gas-phase dissociative ionization e⁻ + Ti(OtBu)3 → Ti(OtBu)2⁺ + OtBu + 2 e⁻ / B2GP-PLYP-D3(BJ)//ωB97X-D3(BJ) (remark: not checked against measurements) / 0 K thermochemical limit for the reaction: 10.88 eV
gas-phase dissociative electron attachment e⁻ + Ni(EtCp) → Ni⁻ + EtCp / CCSD(T)//ωB97X-D3(BJ) (remark: not checked against measurements) / 0 K thermochemical limit for the reaction: 2.03 eV
gas-phase dissociative electron attachment e⁻ + BCl2(OSiMe3) → BCl(OSiMe3)⁻ (as loosely held pieces) + Cl / r2SCAN-D4//ωB97X-D3(BJ) (remark: not checked against measurements) / 0 K thermochemical limit for the reaction: 4.14 eV
electron-impact cracking of SiHClBr<sub>2</sub> gas to SiHBr<sub>2</sub>⁺ + Cl + 2e⁻ / ωB97M-V//ωB97X-D3(BJ) (remark: not checked against measurements) / 0 K thermochemical limit for the reaction: 12.23 eV
ion-pair production in the gas phase (e + SbF<sub>5</sub> → SbF<sub>4</sub>⁺ + F⁻ + e) / ωB97M-V//ωB97X-D3(BJ) (remark: not checked against measurements) / 0 K thermochemical limit for the reaction: 10.77 eV
the gas-phase dissociative electron attachment e⁻ + HfCl2(NH2)2 → HfCl2(NH2) + NH2⁻ / r2SCAN-D4//ωB97X-D3(BJ) (remark: not checked against measurements) / 0 K thermochemical limit for the reaction: 3.90 eV
the gas-phase dissociative electron attachment e⁻ + WCp(CO) → W(CO) + Cp⁻ / B2GP-PLYP-D3(BJ)//ωB97X-D3(BJ) (remark: not checked against measurements; a ground state's spin is unsure) / 0 K thermochemical limit for the reaction: 2.97 eV
electron-impact cracking of CCl<sub>2</sub>Br<sub>2</sub> gas to CClBr<sub>2</sub>⁺ + Cl + 2e⁻ / PBE0-D3(BJ)//ωB97X-D3(BJ) / 0 K thermochemical limit for the reaction: 10.69 eV
the gas-phase dissociative ionization e⁻ + TaF5(PH3) → TaF5⁺ + PH3 + 2 e⁻ / B2GP-PLYP-D3(BJ)//ωB97X-D3(BJ) (remark: not checked against measurements) / 0 K thermochemical limit for the reaction: 14.07 eV
gas-phase dissociative electron attachment e⁻ + ZrCl3(Me-amd) → ZrCl3⁻ + Me-amd, Me-amd: N,N'-dimethylacetamidinato / PBE0-D3(BJ)//ωB97X-D3(BJ) (remark: not checked against measurements; a ground state's spin is unsure) / 0 K thermochemical limit for the reaction: 3.34 eV
gas-phase dissociative electron attachment e⁻ + HfCp2 → HfCp + Cp⁻ / B2GP-PLYP-D3(BJ)//ωB97X-D3(BJ) (remark: not checked against measurements; a ground state's spin is unsure; spin-contaminated) / 0 K thermochemical limit for the reaction: 2.94 eV
TaH<sub>4</sub> + H⁺ + 2e⁻ channel in the electron ionization of gas-phase TaH<sub>5</sub> / ωB97M-V//ωB97X-D3(BJ) (remark: not checked against measurements) / 0 K thermochemical limit for the reaction: 16.08 eV
Hf(OH)<sub>2</sub> + O⁻ channel of DEA to gaseous HfO(OH)<sub>2</sub> / PBE0-D3(BJ)//ωB97X-D3(BJ) (remark: not checked against measurements) / 0 K thermochemical limit for the reaction: 5.54 eV
gas-phase dissociative electron attachment e⁻ + nBuNH2 → CH3CH2CH2CH2NH⁻ + H, parent molecule: butylamine / CCSD(T)//ωB97X-D3(BJ) (remark: not checked against measurements) / 0 K thermochemical limit for the reaction: 3.54 eV
gas-phase ion-pair formation e⁻ + AlMe2(CH2SiMe3) → AlMe(CH2SiMe3)⁺ (rearranged) + CH3⁻ + e⁻ / B2GP-PLYP-D3(BJ)//ωB97X-D3(BJ) (remark: not checked against measurements) / 0 K thermochemical limit for the reaction: 9.18 eV
CH + C⁻ channel of DEA to gaseous C<sub>2</sub>H, parent molecule: ethynyl radical / CCSD(T)//ωB97X-D3(BJ) (remark: not checked against measurements) / 0 K thermochemical limit for the reaction: 6.26 eV